First-principles data

Sr<sub>3</sub>Pt<sub>7</sub>B<sub>2</sub> [R-3m] | r2SCAN | real dielectric function ε<sub>1</sub>(633 nm) -7.2 | imaginary dielectric function ε<sub>2</sub>(633 nm) 16
Sc<sub>2</sub>HfRh<sub>3</sub> [P4/mmm] | r2SCAN | interband part of Im ε(ω) at a photon energy of 3 eV 7.2 | interband part of Im ε(ω) at a photon energy of 5 eV 14
Pt<sub>5</sub>Cu [Cmmm] | r2SCAN | average volume per atom 15 Å³/atom
LiGa(CO<sub>3</sub>)<sub>2</sub> [R-3] | r2SCAN with spin–orbit coupling | hole-band spin splitting 0.00 meV | α (VB spin splitting) 0.00 eV Å | spin-splitting energy ΔE (CB) 0.00 meV | spin-splitting parameter α of the conduction band 0.00 eV Å
Ir<sub>3</sub>Ga<sub>4</sub> [R-3m] | r2SCAN | real dielectric function ε<sub>1</sub>(633 nm) 2.8 | imaginary dielectric function ε<sub>2</sub>(633 nm) 15
CaZnGa [P6<sub>3</sub>/mmc] | r2SCAN | partial DOS of Ca 3d states at E<sub>F</sub> per eV and Ca atom 0.38 | partial DOS of Zn 3d states at E<sub>F</sub> per eV and Zn atom 0.013 | partial DOS of Ga 4s states at E<sub>F</sub> per eV and Ga atom 0.012 | partial DOS of Ga 4p states at E<sub>F</sub> per eV and Ga atom 0.64
Ac<sub>4</sub>RhPtBr<sub>2</sub> [P2/m] | r2SCAN+rVV10 | absorption cross section per particle volume (C<sub>abs</sub>/V) for a small sphere immersed in water, 400 to 700 nm 22 μm²/μm³ | absorption cross section per particle volume (C<sub>abs</sub>/V) for a small sphere immersed in water, 700 to 1350 nm 7.7 μm²/μm³
Bi<sub>2</sub>PdF<sub>8</sub> [C2/m] | r2SCAN+rVV10 | max. atomic-sphere spin moment m<sub>s</sub> 1.43 Bohr magnetons
TaMoS<sub>4</sub> [Pm] | r2SCAN+rVV10 shifted to the HSE06 gap | RI (λ = 589 nm, ⊥ ab plane) 2.51 | refractive index along the a axis at 589 nm 3.05 | index of refraction along b at a wavelength of 589 nm 3.36
Sr2Rh3PdSb4 [P-4m2] | r2SCAN | ρλ along the worst axis 39.2 ×10⁻¹⁶ Ω m²
CaRh<sub>6</sub>Sn<sub>3</sub>Si [P-6m2] | r2SCAN | average volume per atom 17 Å³/atom
HfRuIrIn [F-43m] | r2SCAN | plasma frequency ω<sub>p</sub> 1.61 eV | v<sub>F</sub>,rms 4.20 ×10⁵ m/s | product of resistivity and mean free path 91.8 ×10⁻¹⁶ Ω m²
Au<sub>2</sub>Al [Cmc2<sub>1</sub>] | r2SCAN | partial DOS of Au 5d states at E<sub>F</sub> per eV and Au atom 0.054 | partial DOS of Al 3p states at E<sub>F</sub> per eV and Al atom 0.20
SbTe [Imm2] | r2SCAN+rVV10 | stiffness matrix element C<sub>44</sub> 2.8 GPa | stiffness matrix element C<sub>55</sub> 43.4 GPa | stiffness matrix element C<sub>66</sub> 3.0 GPa
Au<sub>7</sub>In<sub>2</sub>SnSb<sub>2</sub> [C2/m] | r2SCAN | absorption cross section per particle volume (C<sub>abs</sub>/V) for a small sphere immersed in water, 400 to 700 nm 15 μm²/μm³ | absorption cross section per particle volume (C<sub>abs</sub>/V) for a small sphere immersed in water, 700 to 1350 nm 2.9 μm²/μm³
Mg<sub>2</sub>Ni<sub>3</sub>Zn [P6<sub>3</sub>/mmc] | r2SCAN | zz component of the Mg electric-field-gradient tensor in its principal axis system -0.56 ×10²¹ V/m² | asymmetry parameter η of the Mg EFG tensor 0.00 | unsigned quadrupole coupling constant (QCC) of Mg 2.71 MHz | maximum magnesium nuclear quadrupole resonance (NQR) frequency 0.814 MHz | zz component of the Ni electric-field-gradient tensor in its principal axis system -4.67 ×10²¹ V/m² | asymmetry parameter η of the Ni EFG tensor 0.19
CaY3Au4 [R-3m] | r2SCAN | shear modulus μ 30.0 GPa | elastic modulus 80.2 GPa | Poisson's ratio σ 0.34 | density ρ 9.84 g/cc | bulk modulus −V(∂P/∂V) 83.1 GPa | universal anisotropy index A^U 0.01
K4CrO4 [P-1] | r2SCAN+U | net magnetic moment μ 0.2 μ_B/atom
ordered Hg<sub>0.5</sub>Cd<sub>0.5</sub>I<sub>2</sub> [P-4m2] | r2SCAN+rVV10 | m<sub>e</sub>* (DOS) 0.27 m_0 | effective density of states in the conduction band at 300 K 3.6e+18 cm^-3 | CB1–CB2 separation 1.30 eV | effective mass of a hole (m*<sub>h</sub>) 1.2 m_0 | valence-band density-of-states effective mass 2.5 m_0 | VB effective density of states at 300 K 9.7e+19 cm^-3
FeCoP [P-62m] | r2SCAN | wavelength of the dip in reflectivity 740 nm | R<sub>min</sub> at the reflectivity dip 50 %
C<sub>5</sub>H<sub>10</sub>Cl<sub>4</sub>N<sub>3</sub>O<sub>2</sub>P<sub>3</sub> [P-1] | r2SCAN+rVV10 | nearest-neighbour C–H distance 1.09 Å | nearest-neighbour C–O distance 1.46 Å | NN C–C separation 1.52 Å | nearest-neighbour P–N distance 1.57 Å | nearest-neighbour P–O distance 1.57 Å | nearest-neighbour P–Cl distance 2.00 Å
Fe<sub>2</sub>Co<sub>3</sub>Ge [P-3m1] | r2SCAN (remark: metallic, and in good metals electrons carry most of the heat) | B/G 1.85 | longitudinal sound velocity v<sub>L</sub> 6.30 km s⁻¹ | transverse elastic wave velocity v<sub>t</sub> 3.53 km s⁻¹ | average speed of sound 3.93 km s⁻¹ | Debye temperature 517 K | lower limit of lattice thermal conductivity 1.5 W m-1 K-1
Hf<sub>5</sub>TaRu<sub>6</sub> [Immm] | r2SCAN | ⟨V<sub>Bader</sub>⟩(Hf) 12.7 Å³ | ⟨V<sub>Bader</sub>⟩(Ta) 14.2 Å³ | ⟨V<sub>Bader</sub>⟩(Ru) 20.3 Å³
NaBeAsO<sub>4</sub> [I-4] | r2SCAN | stiffness matrix element C<sub>11</sub> 137 GPa | stiffness matrix element C<sub>12</sub> 32.6 GPa | stiffness matrix element C<sub>13</sub> 44.1 GPa | stiffness matrix element C<sub>33</sub> 84.4 GPa | stiffness matrix element C<sub>44</sub> 44.2 GPa | stiffness matrix element C<sub>66</sub> 44.3 GPa